monoclinic Rb2Cd8As3P3 (space group No. 10) by PBE → mixing enthalpy with respect to R-3m RbCd4As3 and R-3m RbCd4P3 3.212 meV/atom
monoclinic Rb2Cd8AsP5 (space group No. 10) by PBE → mixing enthalpy with respect to R-3m RbCd4As3 and R-3m RbCd4P3 -3.028 meV/atom